Relaxed structures from a DFT study of these cases:
- solid Dy(C9H19O4Si2)3(py) (C9H19O4Si2 has SMILES C[Si](C)(C)OC(=O)C=C([O-])O[Si](C)(C)C); molecular crystal
- gaseous Dy(C9H19O4Si2)3(py) (C9H19O4Si2 has SMILES C[Si](C)(C)OC(=O)C=C([O-])O[Si](C)(C)C)

They can include metastable forms, forms that only their symmetry keeps from distorting, and reference structures, such as a clean host or a free molecule. Many lattices were held, and may come from another functional.

A free molecule (32 C, 1 Dy, 62 H, 1 N, 12 O and 6 Si atoms), relaxed in rev-vdW-DF2:
114
pbc="F F F"
H -0.55 1.079 4.458
H -3.96 -0.026 -2.58
H 2.635 -3.694 -0.295
H 2.859 5.58 -2.889
H 1.993 5.675 -0.525
H 2.753 3.379 -4.112
H 1.097 3.578 0.512
H 1.802 1.395 -2.927
H -3.84 -2.264 2.157
H -3.272 -1.374 0.716
H -5.017 -1.631 0.976
H -4.619 2.569 1.867
H -5.714 1.482 0.976
H -4.027 1.674 0.436
H -5.412 0.962 4.446
H -5.022 -0.771 4.559
H -6.367 -0.228 3.527
H 3.568 0.373 1.079
H 5.051 0.138 2.045
H 3.563 -0.744 2.462
H 3.426 3.358 1.454
H 3.426 4.111 3.073
H 4.933 3.45 2.397
H 4.037 2.261 5.583
H 5.44 1.518 4.774
H 4.105 0.496 5.365
H -1.54 3.806 0.118
H -3.238 4.237 0.428
H -2.103 5.482 -0.145
H -1.694 4.161 -4.228
H -0.51 3.862 -2.93
H -1.182 5.499 -3.169
H -4.665 4.677 -3.551
H -4.248 6.011 -2.446
H -5.22 4.639 -1.859
H -4.288 -4.859 -2.211
H -2.995 -5.984 -2.694
H -3.525 -4.703 -3.812
H 0.313 -3.221 -2.55
H -0.64 -3.459 -4.044
H -0.097 -4.867 -3.096
H -1.116 -3.398 0.239
H -1.303 -5.141 -0.092
H -2.728 -4.157 0.335
H -1.31 -1.969 2.887
H -1.542 -2.906 4.386
H -1.676 -3.713 2.801
H 0.608 -5.159 5.099
H 2.074 -5.287 4.094
H 0.499 -5.799 3.441
H 2.721 -2.252 4.41
H 1.318 -2.114 5.495
H 1.447 -1.036 4.089
H 5.291 -2.949 -4.221
H 4.678 -2.181 -5.707
H 3.766 -3.51 -4.95
H 4.076 0.7 -2.491
H 4.721 0.705 -4.156
H 5.493 -0.292 -2.903
H 1.361 -1.81 -5.012
H 2.049 -0.229 -5.444
H 1.112 -0.426 -3.933
O -2.704 0.553 3.222
O 1.839 1.54 3.714
O -3.271 2.388 -2.2
O -2.815 -2.26 -2.214
O 1.38 -3.417 1.864
O 3.072 -2.26 -2.303
O -1.537 0.648 1.299
O 1.105 1.484 1.587
O -1.285 1.625 -1.456
O -1.089 -1.144 -1.293
O 0.725 -1.376 1.152
O 1.872 -0.611 -1.323
C -1.54 0.766 2.57
C 0.825 1.368 2.833
C -2.451 1.349 -1.905
C -2.235 -1.093 -1.854
C 1.388 -2.439 0.927
C 2.327 -1.809 -1.262
C -0.432 1.081 3.378
C -2.971 0.07 -2.139
C 2.147 -2.725 -0.222
C 2.453 4.69 -2.405
C 1.974 4.746 -1.098
C 2.396 3.474 -3.085
C 1.468 3.586 -0.515
C 1.867 2.364 -2.431
N 1.418 2.409 -1.165
C -4.059 -1.422 1.483
C -4.675 1.613 1.322
C -5.352 0.024 3.873
C 3.952 0.22 2.098
C 3.845 3.291 2.468
C 4.346 1.461 4.893
C -2.38 4.419 -0.238
C -1.418 4.422 -3.193
C -4.381 4.92 -2.515
C -3.333 -4.937 -2.753
C -0.47 -3.831 -3.021
C -1.774 -4.152 -0.215
C -1.129 -2.942 3.364
C 0.999 -5.05 4.074
C 1.636 -2.06 4.441
C 4.379 -2.619 -4.741
C 4.522 0.073 -3.275
C 1.842 -0.908 -4.601
Si -4.179 0.187 2.425
Si 3.483 1.625 3.242
Si -2.817 4.024 -2.016
Si -2.053 -3.783 -2.026
Si 0.699 -3.321 3.428
Si 3.426 -1.382 -3.715
Dy 0.172 0.412 -0.19

A free molecule (32 C, 1 Dy, 62 H, 1 N, 12 O and 6 Si atoms), relaxed in rev-vdW-DF2:
114
pbc="F F F"
H 2.914 0.769 -3.68
H -0.323 -4.255 1.653
H -4.097 1.758 -0.718
H 3.438 3.222 5.079
H 0.921 3.102 5.117
H 4.649 2.27 3.085
H -0.257 2.036 3.173
H 3.306 1.27 1.23
H -0.266 -3.288 -3.731
H -0.284 -2.919 -1.985
H -0.065 -4.6 -2.539
H 3.904 -3.519 -1.165
H 2.835 -4.942 -1.108
H 2.331 -3.423 -0.322
H 3.887 -4.023 -4.292
H 2.371 -3.811 -5.201
H 2.614 -5.266 -4.204
H 0.383 3.993 0.027
H 0.182 5.569 -0.793
H -0.244 4.058 -1.634
H 3.343 3.949 0.564
H 4.516 4.558 -0.637
H 3.406 5.687 0.179
H 3.474 5.587 -3.421
H 2.344 6.702 -2.611
H 1.733 5.512 -3.787
H 3.784 -1.127 1.407
H 4.627 -2.694 1.405
H 5.173 -1.4 2.499
H 1.961 -1.63 5.379
H 2.116 -0.365 4.134
H 3.522 -0.805 5.144
H 3.213 -4.394 5.003
H 4.831 -3.694 4.749
H 4.13 -4.783 3.527
H -4.722 -2.233 1.654
H -5.661 -1.632 0.265
H -4.152 -0.811 0.726
H -2.848 -2.843 -2.834
H -2.76 -1.241 -2.053
H -4.326 -1.862 -2.641
H -3.994 -5.262 -1.314
H -5.56 -4.424 -1.187
H -4.76 -5.046 0.278
H -0.318 -0.447 -3.656
H -0.479 -0.299 -5.424
H -1.784 -1.057 -4.474
H -2.802 1.603 -6.557
H -3.685 2.64 -5.408
H -3.968 0.882 -5.419
H -1.022 3.777 -4.134
H -0.194 2.881 -5.43
H 0.29 2.626 -3.737
H -5.914 1.744 3.645
H -5.336 0.748 5.005
H -5.635 0 3.415
H -1.949 3.188 3.808
H -2.638 2.59 5.342
H -3.622 3.588 4.243
H -2.652 -1.059 3.023
H -2.621 -0.641 4.753
H -1.342 -0.047 3.659
O 2.414 -1.669 -3.132
O 2.544 2.957 -2.418
O 1.735 -3.194 2.67
O -2.243 -3.415 0.259
O -2.692 1.548 -2.805
O -3.64 1.585 1.754
O 1.453 -0.961 -1.226
O 1.798 1.734 -0.686
O 1.096 -1.236 1.75
O -1.255 -1.384 0.228
O -0.919 1.099 -1.485
O -1.443 1.381 1.272
C 2.083 -0.66 -2.296
C 2.242 1.75 -1.887
C 0.858 -2.484 1.917
C -1.225 -2.597 0.619
C -2.155 1.4 -1.572
C -2.644 1.509 0.839
C 2.454 0.633 -2.705
C -0.229 -3.2 1.406
C -3.047 1.578 -0.499
C 2.886 2.768 4.254
C 1.494 2.703 4.279
C 3.56 2.241 3.153
C 0.83 2.112 3.206
C 2.819 1.674 2.12
N 1.475 1.605 2.141
C 0.181 -3.547 -2.758
C 2.851 -3.843 -1.194
C 2.798 -4.181 -4.256
C 0.475 4.515 -0.937
C 3.491 4.675 -0.249
C 2.468 5.672 -2.982
C 4.282 -1.868 2.048
C 2.636 -1.202 4.62
C 3.895 -3.981 4.244
C -4.638 -1.794 0.647
C -3.373 -2.146 -2.163
C -4.583 -4.566 -0.697
C -1.031 -0.254 -4.47
C -3.197 1.66 -5.53
C -0.572 2.806 -4.396
C -5.256 0.904 3.917
C -2.86 2.793 4.281
C -2.419 -0.255 3.739
Si 2.034 -3.307 -2.789
Si 2.223 4.431 -1.605
Si 3.13 -2.512 3.377
Si -3.695 -2.932 -0.5
Si -1.827 1.425 -4.277
Si -3.489 1.25 3.418
Dy 0.307 0.311 0.282
